Simulation summary

We ran DFT (r2SCAN) on cleavage along a (111) plane doped with Au at Al sites in Al (aluminum) (Fm3̄m) (Au areal density 3.63 nm⁻², i.e. 1 per 4 in-plane primitive cells, uncharged cell, interlayer spacing 2.30 Å at the cut) (remark: this method missed its lab check) and found that its change in relaxed ideal work of fracture per Au atom (energy at the new surface minus that in the bulk, negative if embrittling) is -0.28 eV and its relative change in relaxed work of separation with respect to the pure crystal is -8.5 %.